Calculated properties

We ran r2SCAN meta-GGA on amorphous Si80Mg20 oxynitride with 39% N (remark: a learned potential made the glass) and found that its total dielectric constant (electronic + ionic) is 7.30.
When melt-quenched amorphous IZO (Zn:In = 73:27) is calculated with r2SCAN meta-GGA (remark: a learned potential made the glass), the total dielectric constant (electronic + ionic) is 13.5.
When melt-quenched amorphous Se-Sb-Te (40 at.% Sb and 12 at.% Te, balance Se) is calculated with r2SCAN meta-GGA (remark: a learned potential made the glass), the total dielectric constant (electronic + ionic) is 36.0.
When amorphous As30Ge24S26Se20 is calculated with r2SCAN meta-GGA (remark: a learned potential made the glass), the total dielectric constant (electronic + ionic) is 11.5.
When melt-quenched amorphous BAlSiON (16.7 at.% B, 13.5 at.% Al, 10.6 at.% Si, 44.4 at.% O and 14.8 at.% N) is calculated with r2SCAN meta-GGA (remark: a learned potential made the glass), the total dielectric constant (electronic + ionic) is 5.75.
We ran r2SCAN meta-GGA on amorphous Ti73Ge18Ta9 oxide (remark: a learned potential made the glass) and found that its total dielectric constant (electronic + ionic) is 23.0.
When melt-quenched amorphous lead lanthanum tellurium oxide (Pb/(Pb+La+Te) = 0.25, La/(Pb+La+Te) = 0.07) is calculated with r2SCAN meta-GGA (remark: a learned potential made the glass), the total dielectric constant (electronic + ionic) is 21.2.
When melt-quenched amorphous Se-Sb-Ge (22 at.% Sb and 15 at.% Ge, balance Se) is calculated with r2SCAN meta-GGA (remark: a learned potential made the glass), the total dielectric constant (electronic + ionic) is 14.8.
We ran r2SCAN meta-GGA on melt-quenched amorphous yttrium zirconium hafnium oxide (Zr/(Y+Zr+Hf) = 0.36, Hf/(Y+Zr+Hf) = 0.17) (remark: a learned potential made the glass) and found that its total dielectric constant (electronic + ionic) is 20.6.
When amorphous Al53Y47 oxynitride with 39% N is calculated with r2SCAN meta-GGA (remark: a learned potential made the glass), the total dielectric constant (electronic + ionic) is 15.9.
When amorphous Ba38W5Te57 oxide is calculated with r2SCAN meta-GGA (remark: a learned potential made the glass), the total dielectric constant (electronic + ionic) is 13.2.
When melt-quenched amorphous IGTO (In:Ga:Sn = 41:39:20) is calculated with r2SCAN meta-GGA (remark: a learned potential made the glass), the total dielectric constant (electronic + ionic) is 13.4.
We ran r2SCAN meta-GGA on melt-quenched amorphous tin indium tungsten oxide (Sn0.8In0.12W0.08O2.02) (remark: a learned potential made the glass) and found that its total dielectric constant (electronic + ionic) is 15.0.
We ran r2SCAN meta-GGA on amorphous Zr53La23Hf12Ti12 oxide (remark: a learned potential made the glass) and found that its total dielectric constant (electronic + ionic) is 24.0.
We ran r2SCAN meta-GGA on melt-quenched amorphous zirconium aluminum hafnium yttrium oxide (Al/(Zr+Al+Hf+Y) = 0.31, Hf/(Zr+Al+Hf+Y) = 0.11, Y/(Zr+Al+Hf+Y) = 0.11) (remark: a learned potential made the glass) and found that its total dielectric constant (electronic + ionic) is 16.8.
We ran r2SCAN meta-GGA on melt-quenched amorphous zirconium aluminum oxide (Al/(Zr+Al) = 0.43) (remark: a learned potential made the glass) and found that its total dielectric constant (electronic + ionic) is 17.6.
We ran r2SCAN meta-GGA on melt-quenched amorphous SiMgON (34.2 at.% Si, 9.6 at.% Mg, 12.4 at.% O and 43.8 at.% N) (remark: a learned potential made the glass) and found that its total dielectric constant (electronic + ionic) is 8.98.
We ran r2SCAN meta-GGA on amorphous Zr59Y35Ti6 oxide (remark: a learned potential made the glass) and found that its total dielectric constant (electronic + ionic) is 21.6.
When amorphous Zr86Hf14 oxynitride with 22% N is calculated with r2SCAN meta-GGA (remark: a learned potential made the glass), the total dielectric constant (electronic + ionic) is 29.7.
We ran r2SCAN meta-GGA on melt-quenched amorphous silicon yttrium hafnium oxide (Y/(Si+Y+Hf) = 0.34, Hf/(Si+Y+Hf) = 0.29) (remark: a learned potential made the glass) and found that its total dielectric constant (electronic + ionic) is 13.0.
We ran r2SCAN meta-GGA on melt-quenched amorphous ZrHfON (23.4 at.% Zr, 14.4 at.% Hf, 35.5 at.% O and 26.7 at.% N) (remark: a learned potential made the glass) and found that its total dielectric constant (electronic + ionic) is 26.9.
We ran r2SCAN meta-GGA on melt-quenched amorphous hafnium tantalum lanthanum oxide (Ta/(Hf+Ta+La) = 0.27, La/(Hf+Ta+La) = 0.21) (remark: a learned potential made the glass) and found that its total dielectric constant (electronic + ionic) is 20.4.
When amorphous Si57B36Al7 oxynitride with 23% N is calculated with r2SCAN meta-GGA (remark: a learned potential made the glass), the total dielectric constant (electronic + ionic) is 4.92.
When melt-quenched amorphous tin zinc aluminum zirconium oxide (Zn/(Sn+Zn+Al+Zr) = 0.25, Al/(Sn+Zn+Al+Zr) = 0.24, Zr/(Sn+Zn+Al+Zr) = 0.12) is calculated with r2SCAN meta-GGA (remark: a learned potential made the glass), the total dielectric constant (electronic + ionic) is 14.0.
When melt-quenched amorphous Si-C-H-O (19 at.% C, 16 at.% H and 7 at.% O, balance Si, ρ = 2.292 g/cm³) is calculated with r2SCAN meta-GGA (remark: a learned potential made the glass), the total dielectric constant (electronic + ionic) is 11.6.
We ran r2SCAN meta-GGA on melt-quenched amorphous As-S-Sb-In (31 at.% S, 17 at.% Sb and 13 at.% In, balance As) (remark: a learned potential made the glass) and found that its total dielectric constant (electronic + ionic) is 20.9.
When melt-quenched amorphous Ti-doped GeO2 (11 cation % Ti) is calculated with r2SCAN meta-GGA (remark: a learned potential made the glass), the total dielectric constant (electronic + ionic) is 6.33.
When melt-quenched amorphous Se-Ge (9 at.% Ge, balance Se) is calculated with r2SCAN meta-GGA (remark: a learned potential made the glass), the total dielectric constant (electronic + ionic) is 8.38.
When melt-quenched amorphous Ti/Zr-doped HfO2 (9 cation % Ti and 8 cation % Zr) is calculated with r2SCAN meta-GGA (remark: a learned potential made the glass), the total dielectric constant (electronic + ionic) is 20.1.
We ran r2SCAN meta-GGA on melt-quenched amorphous ZrYON (26.1 at.% Zr, 9.7 at.% Y, 59.1 at.% O and 5.1 at.% N) (remark: a learned potential made the glass) and found that its total dielectric constant (electronic + ionic) is 22.8.
When melt-quenched amorphous aluminum titanium strontium oxide (Ti/(Al+Ti+Sr) = 0.38, Sr/(Al+Ti+Sr) = 0.11) is calculated with r2SCAN meta-GGA (remark: a learned potential made the glass), the total dielectric constant (electronic + ionic) is 13.4.
When melt-quenched amorphous IZO (In:Zn = 78:22) is calculated with r2SCAN meta-GGA (remark: a learned potential made the glass), the total dielectric constant (electronic + ionic) is 15.6.